First-principles data

clean Mo(110) surface, surface Mo atom (bonded to 10 Mo, and to 2 F of the adsorbate; level with the adsorbate-free surface's top heavy atom; one of 4 alike) beside reacted SF6 (split into S (on Mo) and 6 × F (on Mo)), surface coverage 0.89 nm⁻²
functional: r2SCAN ΔSCF on r2SCAN+rVV10 geometries
remark: its lab check passed, but had no case like this; other products may be lower
binding energy E<sub>b</sub> of the molybdenum 3d5/2 level with respect to the Fermi energy after calibration to one experimental line: 227.98 eV
XPS chemical shift of Mo 3d5/2 from the substrate component: 0.09 eV
initial-state contribution to the Mo 3d5/2 core-level shift relative to the substrate peak: 0.24 eV
screening component of the substrate-referenced molybdenum 3d5/2 binding-energy shift: -0.15 eV